Simulation summary

Crystal, Symmetry, Case, Functional, Remark, Result
Al₂BiSbO₈, "Cmmm, #65", "neutral Al vacancy defect, 24-atom host supercell", DFT-r2SCAN, -, "avg. 1NN radial relaxation around the defect (+ outward, − inward) 0.126 Å; largest displacement of a host atom 0.243 Å"
Ga₂BN₃, "Amm2, #38", -, rev-vdW-DF2, -, effective mass of electrons 0.42 m_0
Bi₆Se₂S₄Te₃, "Cm, #8", -, MACE-MPA-0+D3(BJ) (machine-learned potential), -, E_form -0.4 eV/atom
ordered ZnS₀.₅Se₀.₅, "Cm, #8", "neutral Se on the S site (site 2 of 4), relative to the pure elements, supercell of 32 atoms", DFT-r2SCAN, -, E_form 0.3 eV
Cu₂GeO₃ (010) surface, "Cc, #9", 15.9 Å thick film, vdW-DF2, "doubtful: the cells may differ in a second way, such as a distortion that only some of them made, so their differences needn't come from the stated change", electron affinity χ 5.6 eV
Rb₅CuSb₂, "R3̄m, #166", -, optB88-vdW, -, volume per atom 39 Å3/atom
AlB2-type ScB2, P6/mmm, "Lu substituting for Sc, 1 in 18", DFT-HSE06, -, density of states within about 0.4 eV of the Fermi energy 0.224 states/eV per atom
CaZn2AlSn, F222, -, DFT-PBEsol, doubtful: it relaxed to a cell whose proportions differ from the given one's by over 8%, "density of states within about 0.4 eV of the Fermi energy 0.264 states/eV per atom; energy of mixing ΔE_mix (reference states: CaZn₂Al₂ and CaZn₂Sn₂, both in space group I4/mmm) 2.110 meV atom⁻¹"
B2 VRu, Pm-3m, "(110) surface, 8.4 Å film", DFT-PBEsol, -, workfunction 4.8 eV
Cs₄TeHI, "I4mm, #107", -, DFT-r2SCAN, -, softest optical mode frequency at q = 0 (negative if unstable) 25.52 cm^-1
YPtAu₂, "I4̄m2, #119", "neutral Pt on the Au site (site 1 of 2), relative to the pure elements, supercell of 36 atoms", DFT-r2SCAN, -, E_form -0.6 eV
Nb₅Mo₄Co (110) surface, "P4/mmm, #123", 6.8 Å thick film, DFT-PBEsol, -, magnetization M 0.0 μB/atom
Sr₂IrN₂ (001) surface, "I4/mmm, #139", 18.6 Å thick film, PET-MAD-S 1.6 (machine-learned potential), -, surface energy 0.7 J m-2
InSiTe₃, "P3̄1m, #162", "Be at the Te position, 1-in-18 replacement", MACE-MPA-0+D3(BJ) (machine-learned potential), -, substitutional energy 2.2 eV
BaLa₂S₄, "Cmcm, #63", "neutral S vacancy defect (next to 3 La), relative to the pure elements, supercell of 28 atoms", SevenNet-0 (machine-learned potential), -, E_form 3.4 eV
scheelite-type UGeO₄ (001) surface, -, 5.5 Å thick film, PBEsol+SOC, -, surface energy 1.0 J m-2